Calculated properties

## Y2Zn3P4 in P6_3/mmc, temperature: 300
Boltzmann equation in PET-MAD, on a structure that the potential relaxed and DFT didn't results
proportion of lattice thermal conductivity due to interband phonon tunnelling at 300 K (Boltzmann transport, machine-learned interatomic potential): 4 %
proportion of heat-carrying phonon scattering due to 4-phonon interactions at 300 K (Peierls-Boltzmann equation, machine-learning force field): 11 %
mean free path above which phonons carry half of the heat at 300 K (Boltzmann transport, machine-learned potential): 15.9 nm

## RbNi2CoO6 in P-31m, temperature: 300
Boltzmann equation in PET-MAD, on a structure that the potential relaxed and DFT didn't results
proportion of lattice thermal conductivity due to interband phonon tunnelling at 300 K (Boltzmann transport, machine-learned interatomic potential): 3 %
proportion of heat-carrying phonon scattering due to 4-phonon interactions at 300 K (Peierls-Boltzmann equation, machine-learning force field): 5 %
mean free path above which phonons carry half of the heat at 300 K (Boltzmann transport, machine-learned potential): 50.2 nm

## RbLaF4 in P2_1/m, temperature: 300
Boltzmann equation in PET-MAD, on a structure that the potential relaxed and DFT didn't results
proportion of lattice thermal conductivity due to interband phonon tunnelling at 300 K (Boltzmann transport, machine-learned interatomic potential): 19 %
proportion of heat-carrying phonon scattering due to 4-phonon interactions at 300 K (Peierls-Boltzmann equation, machine-learning force field): 9 %
mean free path above which phonons carry half of the heat at 300 K (Boltzmann transport, machine-learned potential): 6.5 nm

## AgY3SiSe7 in P6_3, temperature: 300
Boltzmann equation in PET-MAD, on a structure that the potential relaxed and DFT didn't results
proportion of lattice thermal conductivity due to interband phonon tunnelling at 300 K (Boltzmann transport, machine-learned interatomic potential): 24 %
proportion of heat-carrying phonon scattering due to 4-phonon interactions at 300 K (Peierls-Boltzmann equation, machine-learning force field): 9 %
mean free path above which phonons carry half of the heat at 300 K (Boltzmann transport, machine-learned potential): 10.8 nm

## FePTe in P21/c, temperature: 300
Boltzmann equation in PET-MAD, on a structure that the potential relaxed and DFT didn't results
proportion of lattice thermal conductivity due to interband phonon tunnelling at 300 K (Boltzmann transport, machine-learned interatomic potential): 1 %
proportion of heat-carrying phonon scattering due to 4-phonon interactions at 300 K (Peierls-Boltzmann equation, machine-learning force field): 2 %
mean free path above which phonons carry half of the heat at 300 K (Boltzmann transport, machine-learned potential): 140.2 nm

## PtGa2HfSe6 in P3m1, temperature: 300
Boltzmann equation in PET-MAD, on a structure that the potential relaxed and DFT didn't results
proportion of lattice thermal conductivity due to interband phonon tunnelling at 300 K (Boltzmann transport, machine-learned interatomic potential): 1 %
proportion of heat-carrying phonon scattering due to 4-phonon interactions at 300 K (Peierls-Boltzmann equation, machine-learning force field): 6 %
mean free path above which phonons carry half of the heat at 300 K (Boltzmann transport, machine-learned potential): 67.1 nm

## AcICl2 in P2_1/m, temperature: 300
Boltzmann equation in PET-MAD, on a structure that the potential relaxed and DFT didn't results
proportion of lattice thermal conductivity due to interband phonon tunnelling at 300 K (Boltzmann transport, machine-learned interatomic potential): 6 %
proportion of heat-carrying phonon scattering due to 4-phonon interactions at 300 K (Peierls-Boltzmann equation, machine-learning force field): 9 %
mean free path above which phonons carry half of the heat at 300 K (Boltzmann transport, machine-learned potential): 18.4 nm

## Na2BeSiO4 in I-4, temperature: 300
Boltzmann equation in PET-MAD, on a structure that the potential relaxed and DFT didn't results
proportion of lattice thermal conductivity due to interband phonon tunnelling at 300 K (Boltzmann transport, machine-learned interatomic potential): 11 %
proportion of heat-carrying phonon scattering due to 4-phonon interactions at 300 K (Peierls-Boltzmann equation, machine-learning force field): 15 %
mean free path above which phonons carry half of the heat at 300 K (Boltzmann transport, machine-learned potential): 9.9 nm

## RbNaP2 in P2_1/c, temperature: 300
Boltzmann equation in PET-MAD, on a structure that the potential relaxed and DFT didn't results
proportion of lattice thermal conductivity due to interband phonon tunnelling at 300 K (Boltzmann transport, machine-learned interatomic potential): 13 %
proportion of heat-carrying phonon scattering due to 4-phonon interactions at 300 K (Peierls-Boltzmann equation, machine-learning force field): 9 %
mean free path above which phonons carry half of the heat at 300 K (Boltzmann transport, machine-learned potential): 13.8 nm

## AgLa2PaO6 in P6_3/mmc, temperature: 300
Boltzmann equation in PET-MAD, on a structure that the potential relaxed and DFT didn't results
proportion of lattice thermal conductivity due to interband phonon tunnelling at 300 K (Boltzmann transport, machine-learned interatomic potential): 5 %
proportion of heat-carrying phonon scattering due to 4-phonon interactions at 300 K (Peierls-Boltzmann equation, machine-learning force field): 7 %
mean free path above which phonons carry half of the heat at 300 K (Boltzmann transport, machine-learned potential): 47.8 nm

## Rb2Li2TiTe4 in P4_2/mcm, temperature: 300
Boltzmann equation in PET-MAD, on a structure that the potential relaxed and DFT didn't results
proportion of lattice thermal conductivity due to interband phonon tunnelling at 300 K (Boltzmann transport, machine-learned interatomic potential): 22 %
proportion of heat-carrying phonon scattering due to 4-phonon interactions at 300 K (Peierls-Boltzmann equation, machine-learning force field): 24 %
mean free path above which phonons carry half of the heat at 300 K (Boltzmann transport, machine-learned potential): 8.3 nm

## Ba2ZnS3 in Pnma, temperature: 300
Boltzmann equation in PET-MAD, on a structure that the potential relaxed and DFT didn't results
proportion of lattice thermal conductivity due to interband phonon tunnelling at 300 K (Boltzmann transport, machine-learned interatomic potential): 12 %
proportion of heat-carrying phonon scattering due to 4-phonon interactions at 300 K (Peierls-Boltzmann equation, machine-learning force field): 5 %
mean free path above which phonons carry half of the heat at 300 K (Boltzmann transport, machine-learned potential): 21.4 nm